Computed values

Ca2FeSbO6 (space group P2_1/m), +4.5% equibiaxial strain in (100), other strain components zero
functional: DFT (PBE)
remark: not the ground state
total magnetic moment per atom: 0.50 μB/atom

CsCrP2Te7 (space group C2), +2% strain applied along the [100] axis
functional: DFT (PBE)
total magnetic moment per atom: 0.27 μB/atom

Cu3Fe2Ni5 (space group P4/mmm)
functional: DFT (PBEsol)
total magnetic moment per atom: 0.79 μB/atom

TmAu intermetallic (space group Pm-3m)
functional: DFT (r2SCAN)
total magnetic moment per atom: 0.76 μB/atom

Heusler MnFe2Si
functional: DFT (PBE)
total magnetic moment per atom: 0.75 μB/atom
lab value: saturation moment per atom = 0.583 μB (L2_1)

CoTi intermetallic (space group Pm-3m), using the CoFe cell parameters
functional: LAK
total magnetic moment per atom: 0.42 μB/atom

copper cobalt tin selenide Cu2CoSnSe4 (space group Fmm2), shear strain of +2.25% between the [100] and [010] directions
functional: DFT-LDA
total magnetic moment per atom: 0.00 μB/atom

MnSSe (space group P2/m)
functional: vdW-DF-C09
total magnetic moment per atom: 0.91 μB/atom